Computed values

[optB88-vdW//rev-vdW-DF2] reaction Ru(CH2CHCH2)2(cod)* → Ru(CH2CHCH2)(CH2CCH2)(cod)* + H* on Ru(0001) precovered with 7.5 NH per nm², 1.59 nm² cell, cod: 1,5-cyclooctadiene (remark: the same calculation in rev-vdW-DF2 missed its lab check on clean surfaces' barriers; the layer has a lower arrangement that the search missed; any barrier to entering the layer is left out): energy of the activated complex relative to the reactant in the gas phase = -0.14 eV
[RPBE//rev-vdW-DF2] reaction Mo(CH2CHCH2)Cp(CO)2* → Mo(cyclo[CCHCHCHCH])(CH2CHCH2)(CO)2* + H* on Mo(321) precovered with 1.8 CH2CHCH2 per nm², A = 1.67 nm² (remark: the layer rearranges into a higher form than its reference, and a lower one may exist; the search may have missed a lower arrangement of the layer): energy of the activated complex relative to the reactant in the gas phase = -0.22 eV, coverage-induced shift of the transition-state energy from its clean-surface value, both relative to the gas phase = 1.15 eV